Computed values

When an In atom (bonded to 6 O at 2.10 to 2.50 Å) in amorphous In-Ga-Zn oxide (In:Ga:Zn = 10:1:1) (defect-free, quenched sample 5) is calculated with HSE06 on r²SCAN geometries (remark: such values missed their lab check, which had only other elements; a learned potential made the glass), the ¹¹⁵In quadrupolar coupling constant C_Q is -232 MHz.
When an In atom (bonded to 4 O; 3.77 Å from the defect) at interstitial H (charge +1; as a hydroxyl; nearest metals Zn at 2.3 Å, In at 2.4 Å, In at 2.4 Å, In at 2.6 Å and In at 3.7 Å) in a-InZnO (In:Zn = 5:1) is calculated with HSE06 on r²SCAN geometries (remark: such values missed their lab check, which had only other elements; a learned potential made the glass), the ¹¹⁵In quadrupolar coupling constant C_Q is 194 MHz.
We ran r2SCAN meta-GGA on an In atom (bonded to 5 O at 2.11 to 2.21 Å) in amorphous In-Ga oxide (In:Ga = 1:1) (defect-free, quenched sample 8) (remark: such values missed their lab check, which had only other elements; a learned potential made the glass) and found that its ¹¹⁵In quadrupolar coupling constant C_Q is 118 MHz and its EFG tensor asymmetry is 0.51.
We ran HSE06 on r²SCAN geometries on an In atom (bonded to 5 O and 1 H; to 6 O without the defect; 2.17 Å from the defect) at an O vacancy holding two H (charge 0; as two H on metals; the missing O was bonded to 4 In; nearest metals In at 2.0 Å, In at 2.2 Å, In at 2.3 Å, In at 2.4 Å and In at 3.3 Å) in a-In2O3 (remark: such values missed their lab check, which had only other elements; a learned potential made the glass) and found that its ¹¹⁵In quadrupolar coupling constant C_Q is 199 MHz.
When an In atom (with a share of the trapped electrons; neighbours O at 2.05, 2.18 and 2.24 Å; nearest metal In at 2.69 Å; 2.12 Å from the defect) at an O vacancy holding one H (charge -1; as H on metal; the missing O was bonded to 4 In; nearest metals In at 1.8 Å, In at 2.1 Å, In at 2.5 Å, In at 2.5 Å and Ga at 3.4 Å) in In-Ga-Zn oxide (amorphous, 4:1:1 metal atomic ratio) is calculated with LAK on r²SCAN geometries (remark: such values missed their lab check, which had only other elements; a learned potential made the glass; it may ionize in a larger cell; metals trap two of the electrons, and in HSE06 such forms are almost never as stable as charge +1), the ¹¹⁵In quadrupolar coupling constant C_Q is -415 MHz and the EFG tensor asymmetry is 0.34.
When an In atom (bonded to 6 O; 2.81 Å from the defect) at interstitial H (charge -1; as a hydroxyl; nearest metals In at 2.3 Å, Zn at 2.3 Å, Zn at 2.6 Å, In at 2.7 Å and In at 2.8 Å) in amorphous In-Ga-Zn oxide (In:Ga:Zn = 3:1:1) is calculated with LAK on r²SCAN geometries (remark: such values missed their lab check, which had only other elements; a learned potential made the glass; it may ionize in a larger cell; metals trap two of the electrons, and in HSE06 such forms are almost never as stable as charge +1), the ¹¹⁵In quadrupolar coupling constant C_Q is 163 MHz.
We ran LAK on r²SCAN geometries on an In atom (with a share of the trapped electrons; neighbours O at 2.16, 2.17 and 2.19 Å; H at 1.91 Å; nearest metal In at 2.91 Å; 1.56 Å from the defect) at an O vacancy with one H 2.5 Å away (charge -1; as H on metal; the missing O was bonded to 4 In; the metals nearest to the vacant site are In at 1.6 Å, In at 1.9 Å, In at 2.4 Å, In at 2.6 Å and Zn at 3.6 Å) in amorphous In-Zn oxide (In:Zn = 2:1) (remark: such values missed their lab check, which had only other elements; a learned potential made the glass; it may ionize in a larger cell; metals trap two of the electrons, and in HSE06 such forms are almost never as stable as charge +1) and found that its ¹¹⁵In quadrupolar coupling constant C_Q is 171 MHz and its EFG tensor asymmetry is 0.42.
When an In atom (neighbours O at 2.08, 2.14, 2.15 and 2.18 Å; H at 1.87 Å; nearest metal In at 3.10 Å; 1.87 Å from the defect) at an O vacancy holding two H (charge 0; as two H on metals; the missing O was bonded to 2 In and 2 Zn; nearest metals In at 2.1 Å, Zn at 2.2 Å, Zn at 2.4 Å, In at 2.8 Å and Zn at 3.0 Å) in a-InZnO (In:Zn = 1:2) is calculated with LAK on r²SCAN geometries (remark: such values missed their lab check, which had only other elements; a learned potential made the glass; includes a lasting rearrangement of the glass), the ¹¹⁵In quadrupolar coupling constant C_Q is 259 MHz and the EFG tensor asymmetry is 0.21.
We ran r2SCAN meta-GGA on an In atom (bonded to 6 O at 2.06 to 2.51 Å) in amorphous In-Ga-Zn oxide (In:Ga:Zn = 3:2:1) (defect-free, quenched sample 6) (remark: such values missed their lab check, which had only other elements; a learned potential made the glass) and found that its ¹¹⁵In quadrupolar coupling constant C_Q is -166 MHz and its EFG tensor asymmetry is 0.49.
When an In atom (bonded to 6 O; to 5 O without the defect; 3.69 Å from the defect) at an O vacancy holding two H (charge 0; as two H on metals; the missing O was bonded to 1 In and 2 Ga; nearest metals Ga at 2.0 Å, Ga at 2.2 Å, In at 2.3 Å, Ga at 2.8 Å and Ga at 3.5 Å) in a-InGaO (In:Ga = 1:2) is calculated with LAK on r²SCAN geometries (remark: such values missed their lab check, which had only other elements; a learned potential made the glass), the ¹¹⁵In quadrupolar coupling constant C_Q is 283 MHz.
When an In atom (bonded to 5 O at 2.04 to 2.23 Å) in a-InGaO (In:Ga = 2:1) (quenched structure 8, no defects) is calculated with r2SCAN meta-GGA (remark: such values missed their lab check, which had only other elements; a learned potential made the glass), the ¹¹⁵In quadrupolar coupling constant C_Q is 301 MHz and the EFG tensor asymmetry is 0.83.
We ran r2SCAN meta-GGA on an In atom (bonded to 5 O at 2.08 to 2.25 Å) in a-InGaO (In:Ga = 3:1) (quenched structure 7, no defects) (remark: such values missed their lab check, which had only other elements; a learned potential made the glass) and found that its ¹¹⁵In quadrupolar coupling constant C_Q is 313 MHz and its EFG tensor asymmetry is 0.54.
We ran HSE06 on r²SCAN geometries on an In atom (bonded to 6 O; 3.88 Å from the defect) at an O vacancy (charge +2; the missing O was bonded to 2 In, 1 Ga and 1 Zn; nearest metals In at 2.3 Å, Zn at 2.3 Å, In at 2.9 Å, Ga at 2.9 Å and Ga at 3.4 Å) in In-Ga-Zn oxide (amorphous, 2:3:1 metal atomic ratio) (remark: such values missed their lab check, which had only other elements; a learned potential made the glass) and found that its ¹¹⁵In quadrupolar coupling constant C_Q is -156 MHz.
When an In atom (bonded to 5 O at 2.02 to 2.26 Å) in In-Ga-Zn oxide (amorphous, 5:1:6 metal atomic ratio) (quenched structure 7, no defects) is calculated with HSE06 on r²SCAN geometries (remark: such values missed their lab check, which had only other elements; a learned potential made the glass), the ¹¹⁵In quadrupolar coupling constant C_Q is 190 MHz.
We ran LAK on r²SCAN geometries on an In atom (bonded to 6 O; 3.99 Å from the defect) at an O vacancy holding one H (charge +1; as H on metal; the missing O was bonded to 1 In and 2 Ga; nearest metals Ga at 1.6 Å, Ga at 2.0 Å, In at 2.5 Å, Ga at 3.3 Å and Ga at 3.6 Å) in amorphous In-Ga oxide (In:Ga = 1:5) (remark: such values missed their lab check, which had only other elements; a learned potential made the glass; the sign means little, as η is near 1) and found that its ¹¹⁵In quadrupolar coupling constant C_Q is 186 MHz.
When an In atom (bonded to 5 O; 3.72 Å from the defect) at an O vacancy with one H 2.3 Å away (charge -1; as H on metal; the missing O was bonded to 1 In and 2 Ga; the metals nearest to the vacant site are Ga at 1.5 Å, Zn at 1.6 Å, Zn at 2.3 Å, Ga at 2.5 Å and Ga at 3.0 Å) in a-InGaZnO4 is calculated with HSE06 on r²SCAN geometries (remark: such values missed their lab check, which had only other elements; a learned potential made the glass; metals trap two of the electrons, and in HSE06 such forms are almost never as stable as charge +1), the ¹¹⁵In quadrupolar coupling constant C_Q is 293 MHz.